compound	space group	system	functional	softest optical mode frequency at q = 0 (negative if unstable) [cm⁻¹]
OTi$_6$	#162	(11$\bar{2}$0)-plane biaxial strain: +1%	r2SCAN meta-GGA	150.4
CdHgSeTe	Pm	+1.6% uniaxial strain along [001]	DFT (PBEsol)	22.04